Calculated properties

crystal	symmetry	system	functional	result
IrRu5	Cmmm	at 3 GPa	r²SCAN	first-shell Ru bond distance (max.) 2.686 Å; relative volume variation -0.855 %
CrRuV6	Cmmm	at a pressure of 5 GPa	r²SCAN	first-shell Ru bond distance (max.) 2.558 Å; relative volume variation -2.088 %
Co5MoRuW	C2	-1.6% axial strain in the [010] direction	r²SCAN	first-shell Ru bond distance (max.) 2.622 Å; mean ε_trans 0.426 %
C54 Al2Ru	-	+1.2% axial strain in the [010] direction	HSE06	first-shell Ru bond distance (max.) 2.719 Å; mean ε_trans -0.195 %
Ru6Ti5	Immm	ε_biax = +2% in the (100) plane	r²SCAN	first-shell Ru bond distance (max.) 3.101 Å; strain perpendicular to the (100) plane -1.918 %
Al3Ru7	C2/m	at a pressure of 4 GPa	r²SCAN	first-shell Ru bond distance (max.) 3.091 Å; relative volume variation -1.506 %
MoRu3	Pmm2	+2% axial strain in the [010] direction	r²SCAN	first-shell Ru bond distance (max.) 2.754 Å; mean ε_trans -0.472 %
RuSiTi	Pnma	-1% axial strain in the [010] direction	r²SCAN	first-shell Ru bond distance (max.) 2.408 Å; mean ε_trans 0.341 %